First-principles data

Formula	Symmetry	System	Theory	Remark	Result
bixbyite indium oxide	Ia-3	V_O–H_i center, net spin 1 μB at charge +2 and 0 μB at charge +1, in a metastable form at charge +2	HSE06	one charge is never the lowest (negative U); the pair isn't bound at some charges; one vibration describes it poorly; from an extrapolated curve; such values missed their lab check	Huang–Rhys factor in charge state +2, starting from the geometry of charge state +1 30; Huang–Rhys factor in charge state +1, starting from the geometry of charge state +2 27
α-quartz SiO2	P3221	Se on O's site, net spin 1 μB at charge -1 and 0 μB at charge -2, in a metastable form at charge -2	HSE06	one charge is never the lowest (negative U); it has rearranged away from the named sites; one vibration describes it poorly; such values missed their lab check	Huang–Rhys factor in charge state -1, starting from the geometry of charge state -2 160; effective vibrational energy ħΩ of the charge -1 state along the -1/-2 configuration coordinate 18 meV; Huang–Rhys factor in charge state -2, starting from the geometry of charge state -1 72; effective vibrational energy ħΩ of the charge -2 state along the -1/-2 configuration coordinate 21 meV; emission linewidth at 0 K for hole capture by the -2 charge state 0.51 eV